First-principles data

Calculations on trigonal Ga3InAs4 (P3m1) with r2SCAN yield a hole effective mass (harmonic mean over directions) of 0.097 mₑ.
Calculations on fluorite ZrO2 with BLYP yield a hole effective mass (harmonic mean over directions) of 0.714 mₑ.
With PBEsol, we obtain for trigonal LiBS2 (P3m1) a hole effective mass (harmonic mean over directions) of 0.890 mₑ.
Calculations on rhombohedral B2NP (R3m) with MS2 yield a hole effective mass (harmonic mean over directions) of 0.330 mₑ.
Calculations on monoclinic Mo4Se7Te (Pm) (+1.5% biaxial strain parallel to (001)) with GFN1-xTB (tight binding) (remark: doubtful: it relaxed to a cell whose proportions differ from the given one's by over 8%) yield a hole effective mass (harmonic mean over directions) of 1.201 mₑ, an E(ε) − E(0) of 3.993 meV/atom and an average in-plane normal stress (+ tensile, − compressive) of 2.059 GPa.
Calculations on rhombohedral TaAg2AsO6 (R-3) with r2SCAN yield a hole effective mass (harmonic mean over directions) of 1.907 mₑ.
With r2SCAN+D3(BJ), we obtain for trigonal Al3As2Sb (P3m1) a hole effective mass (harmonic mean over directions) of 0.303 mₑ.
With WC, we obtain for trigonal MgCd2S3 (P3m1) a hole effective mass (harmonic mean over directions) of 0.387 mₑ.
Calculations on monoclinic MoWO6 (Pm) with rVV10 (remark: doubtful) yield a hole effective mass (harmonic mean over directions) of 1.779 mₑ.
With r2SCAN, we obtain for tetragonal ScAgO2 (I4_1/amd) a hole effective mass (harmonic mean over directions) of 1.269 mₑ.
Calculations on monoclinic GeSiO4 (C2) with PBE (remark: doubtful) yield a hole effective mass (harmonic mean over directions) of 4.405 mₑ.
Calculations on Ca2NF (P-3m1) with LAK (remark: doubtful) yield a hole effective mass (harmonic mean over directions) of 5.138 mₑ.